First-principles data

## Zr (P63/mmc), Mn migration by the interstitial mechanism
optB86b-vdW on r²SCAN geometries results
remark: the same calculation in r2SCAN missed its lab check
energy of the highest transition state relative to the substitutional impurity: 0.78 eV